Calculated properties

Calculations on free-standing TiO2 in the rutile structure (P42/mnm, (110) slab, thickness = 6 cation layers) (dopants in the second cation layer: 1 Be for Ti and 1 O vacancy in a bare 2×1 cell of 38 Å²) with one-shot HSE06 on r2SCAN+rVV10 orbitals and geometries (remark: the same calculation in r2SCAN+rVV10 missed its lab check) yield a Be segregation energy relative to the film centre, negative when favourable of 0.258 eV per Be.